First-principles data

We ran HSE06 on platinum substituting for palladium (site 4 of 4) in Co7Pd4Ni3 (space group No. 156) (doped with 25% platinum) and found that its density of states within about 0.4 eV of the Fermi energy is 0.332 states/eV per atom, its spin polarisation in the vicinity of the Fermi level is -24.48 %, its total spin moment per cell is 17.96 Bohr magnetons and its maximum atom-resolved spin moment is 2.316 Bohr magnetons.
We ran HSE06 on silicon substituting for aluminum (3-fold site) in PdAl3 (space group No. 11) (1-in-36 replacement) and found that its density of states within about 0.4 eV of the Fermi energy is 0.218 states/eV per atom.